DFT results

Calculations on a surface Hf atom (bonded to 6 O, and to Cl of the adsorbate; 1.2 Å below the adsorbate-free surface's top heavy atom) beside intact adsorbed Cl2 on hydroxylated monoclinic HfO<sub>2</sub> (001) facet with 7.6 μ-OH groups per nm² (coverage = 0.95/nm2) with r2SCAN ΔSCF on r2SCAN+rVV10 geometries (remark: its lab check passed, but had no case like this; less sure for a transition metal in a compound) yield a core-level Hf 4f7/2 binding-energy shift (relative to the substrate's own line) of 0.06 eV, an initial-state part of the Hf 4f7/2 shift (relative to the substrate's own line) of -0.08 eV and a final-state (screening) part of the Hf 4f7/2 shift (relative to the substrate's own line) of 0.14 eV.